r2SCAN+rVV10 run on Ni2B(211)/Nb5Te4(110) finished: work per unit area to separate the interface into two free surfaces = 1.95 J m⁻², closest atomic contact across the interface = 2.25 Å, Φ(Ni2B) − Φ(Nb5Te4) = 1.28 eV
r2SCAN+rVV10 run on BaSiF6(11-20)/Ca4Bi2O(001) finished: work per unit area to separate the interface into two free surfaces = 0.35 J m⁻², closest atomic contact across the interface = 2.49 Å, interface dipole (ID) = -0.94 eV
r2SCAN+rVV10 run on TaN(10-11) [P-6m2]/BaSe3(101) (remark: this method failed a lab check: work of separation) finished: work per unit area to separate the interface into two free surfaces = 3.60 J m⁻²
r2SCAN+rVV10 run on hexagonal CdS(11-20)/InSbS3(001) finished: work per unit area to separate the interface into two free surfaces = 0.20 J m⁻², closest atomic contact across the interface = 2.84 Å, interface dipole (ID) = 0.16 eV
r2SCAN+rVV10 run on Na2S(110)/Cu2CdSnTe4(001) finished: work per unit area to separate the interface into two free surfaces = 0.47 J m⁻², closest atomic contact across the interface = 2.22 Å, interface dipole (ID) = -0.88 eV
r2SCAN+rVV10 run on Fm-3m Pd(111) on Fd-3m LuIr2(111) finished: work per unit area to separate the interface into two free surfaces = 4.59 J m⁻², closest atomic contact across the interface = 2.50 Å, Φ(Pd) − Φ(LuIr2) = 1.38 eV
r2SCAN+rVV10 run on ScTe(10-10)/TaO2(110) finished: work per unit area to separate the interface into two free surfaces = 1.05 J m⁻², closest atomic contact across the interface = 1.97 Å, Φ(ScTe) − Φ(TaO2) = -0.61 eV
r2SCAN+rVV10 run on Cu3Au(111) on ZnTiO3(10−14) (ilmenite structure) (remark: this method failed a lab check: a work of adhesion's change between two substrates) finished: reversible work per unit area to separate the interface into two free surfaces = 0.96 J m⁻², work of adhesion (capped at twice the metal surface energy) = 0.96 J m⁻², wetting angle θ = 114 deg
r2SCAN+rVV10 run on Pnma LaInO3(100) on Pca21 Bi2MoO6(100) finished: work per unit area to separate the interface into two free surfaces = 1.53 J m⁻², closest atomic contact across the interface = 2.06 Å, interface dipole (ID) = -0.83 eV
r2SCAN+rVV10 run on BeSiN2(010)/CaIr2P2(10-10) finished: work per unit area to separate the interface into two free surfaces = 1.73 J m⁻², closest atomic contact across the interface = 2.09 Å, interface dipole (ID) = 1.89 eV
r2SCAN+rVV10 run on P4/nmm LaOF(100) on Pnma Sr3GeO(100) finished: work per unit area to separate the interface into two free surfaces = 1.25 J m⁻², closest atomic contact across the interface = 2.37 Å, interface dipole (ID) = -0.75 eV
r2SCAN+rVV10 run on In(101) on MgB2(10−11) (aluminium diboride structure) finished: reversible work per unit area to separate the interface into two free surfaces = 1.41 J m⁻², work of adhesion (capped at twice the metal surface energy) = 1.03 J m⁻², wetting angle θ = 0 deg, metal–substrate distance = 2.33 Å
r2SCAN+rVV10 run on Sn(100) on Y2Si2O7(111) (thortveitite structure) (remark: this method failed a lab check: a work of adhesion's change between two substrates) finished: reversible work per unit area to separate the interface into two free surfaces = 0.50 J m⁻², work of adhesion (capped at twice the metal surface energy) = 0.50 J m⁻², wetting angle θ = 100 deg
r2SCAN+rVV10 run on LaGa2(10-12)/CoCr2O4(100) (remark: this method failed a lab check: work of separation) finished: work per unit area to separate the interface into two free surfaces = 2.68 J m⁻²
r2SCAN+rVV10 run on PdHg(101)/PtO2(110) (remark: this method failed a lab check: work of separation) finished: work per unit area to separate the interface into two free surfaces = 1.90 J m⁻²
r2SCAN+rVV10 run on PdSi(111)/BAsO4(100) (remark: this method failed a lab check: work of separation) finished: work per unit area to separate the interface into two free surfaces = 1.33 J m⁻²